With HISS, we obtain for Ca3LaFe4C4 in I4mm (-1.5% biaxial strain in the (100) plane) a calculated bandgap of 0.00 eV.